Calculated properties

Compound & Symmetry & System & Method & Remark & Result \\
\hline
Ta2C & P-3m1 & O trapped at a vacancy of Ta, O next to 5 Ta and 1 C, host C displaced off the lattice sites, including the vacancy's formation, O taken from H2O with release of H2, removed Ta referred to the pure element & r2SCAN meta-GGA & not checked against measurements & dissolution energy neglecting zero-point vibrations 4.17 eV; ZPE-corrected solution energy 3.95 eV \\
amorphous Ga-Zn oxide (Ga:Zn = 5:1) & - & Zn atom (bonded to 4 O; 2.94 Å from the defect) at an O vacancy holding two H (charge 0; as two H on metals; the missing O was bonded to 3 Ga; nearest metals Ga at 1.7 Å, Ga at 1.9 Å, Ga at 2.0 Å, Ga at 3.2 Å and Zn at 3.2 Å) & r2SCAN meta-GGA & not checked against measurements; a learned potential made the glass; includes a lasting rearrangement of the glass; with the core hole its sign may differ & initial-state Zn 1s binding energy relative to the average for zinc in the defect-free film 0.02 eV; ΔE_B(Zn 1s, initial state) with respect to the same site in the defect-free cell -0.13 eV \\
polar orthorhombic (Pca21) ZrO2 with N on 3.12% of the anion sites and compensating vacancies on 1.56% of the O sites & - & (001) film at +2% biaxial strain, Zr32O61N2 cell, lowest unconstrained path found for polarization reversal in 32 formula units & HSE06 on r²SCAN+rVV10 geometries & not checked against measurements; the path passes a structure below both polar states & ΔE_sw (switching barrier) 6.4 meV per formula unit \\
saddle-point geometry for N migrating into the ferromagnetic Co(0001) surface & - & the most weakly bound atom of an adsorbed layer of 4.2 N atoms/nm² (2 per cell), with the others left on the surface, between its most stable site up to 2.15 Å deep and that 2.15 to 4.3 Å deep & rev-vdW-DF2 & - & maximum host displacement Δr_max due to all N atoms in the cell 0.27 Å; lattice distortion energy of the host per cell, induced by all N atoms together 1.31 eV \\